Bi2PdZr6 [#157], Pb_Bi, 1/6 substitution by PBEsol → substitution energy 0.4 eV
Ti2CSb [#166], N_C, 1/7 substitution by r2SCAN → lattice constant a 3.232 Å, lattice constant c 20.07 Å, mean distance from the doped site to its 6 nearest neighbours 2.125 Å, change in volume per atom -0.440 %
Sc2S3 [P-3m1], sheet, 3 layers by HSE06+D3 → ionization energy 7.6 eV
AlPtSc [#62], neutral Sc_Pt, pure-element reservoirs, 24-atom supercell by PBEsol → formation energy 4.1 eV
PdSe6I2, As_Se (site 2 of 3) in a sheet, 1/24 substitution by HSE12s → ionization energy 6.3 eV
NiTa2O6 [P42/mnm], V substituting for Ta, 1 in 8 by OFR2 (remark: doubtful: it includes the strain energy of another functional's geometry) → substitution energy 2.1 eV
Cd2Ge2P3As [#5], Si_As, 1/4 substitution by r²SCAN0 → calculated gap between filled and empty levels 1.187 eV, net spin moment of the cell 1 μB, largest spin moment on one atom 0.202 μB
SnGe7Se8 [#6], neutral V_Se (site 5 of 8), 32-atom supercell by HSE06 → calculated widest gap near the Fermi level 0.780 eV, calculated gap between filled and empty levels 0.780 eV
RhLiNa2H6(110) slab [#225], film thickness 10.2 Å by r2SCAN → surface energy 0.6 J/m2
TaWMo2N4 [P-3m1], neutral Ta vacancy, 32-atom cell by r²SCAN+D3(BJ) → density of states within about 0.4 eV of the Fermi level 0.363 states/eV per atom
AlIn4ScN6 [#156], Mg_In (site 4 of 4), 1/16 substitution by LDA → calculated widest gap near the Fermi level 0.725 eV, calculated gap between filled and empty levels 0.000 eV
Cd2MgSSe2 [#36] by SCAN → calculated smallest direct gap 1.875 eV